Computed values

formula & symmetry & theory & result \\
\hline
RbTl3In4Se4 & Cm & DFT-PBEsol & mean separation ⟨d⟩ between rubidium and its 14 closest neighbors 3.780 Å; mean separation ⟨d⟩ between thallium and its 14 closest neighbors 3.752 Å \\
Rb2PbZn2S4 & C2/m & DFT (r2SCAN) & mean separation ⟨d⟩ between rubidium and its 14 closest neighbors 3.707 Å \\